{"formula": "F-passivated Si(111) surface with one F bonded to each top-layer Si", "case": "band of the Si-F stretch of F bonded to Si (one mode per cell), 1.2 nm² per periodic cell", "xc": "DFT (PBEsol)", "remark": "not checked against measurements; an idealized termination", "infrared intensity per cell for polarization perpendicular to the surface [km/mol]": 220}
{"formula": "amorphous SiO2 with 4.1 OH per nm²", "case": "band of the Si-H stretch of SiH bonded to two Cl and O (one mode per cell) at the reacting site after the step O-H* + SiHCl3 → O-SiHCl2* + HCl, 1.5 nm² cell", "xc": "DFT (PBEsol)", "remark": "not checked against measurements; one small patch, and a learned potential made the glass; the product may have lower forms; rough, from few k-points", "absolute IR intensity A per cell (E ∥ surface, both directions summed) [km/mol]": 35}